Computed values

Ba3Ta2O3S4 in P6_3
functional: HSE06
density of states within about 0.4 eV of the Fermi level: 0.239 states/eV per atom

FeAlO4 in P21/c
functional: BEEF-vdW
remark: not the ground state
density of states within about 0.4 eV of the Fermi level: 0.288 states/eV per atom
spin polarisation near the Fermi level: -51.55 %
largest spin moment on one atom: 2.070 μB

ordered Mo0.5W0.5Si2 in P4/nmm, +1% biaxial strain parallel to (001)
functional: PBEsol
density of states within about 0.4 eV of the Fermi level: 0.114 states/eV per atom
energy relative to the unstrained cell: 4.096 meV/atom
mean in-plane stress, positive in tension: 5.006 GPa

CaFeCoSiGe in P4mm
functional: vdW-DF2
density of states within about 0.4 eV of the Fermi level: 0.763 states/eV per atom
spin polarisation near the Fermi level: -27.04 %
largest spin moment on one atom: 0.923 μB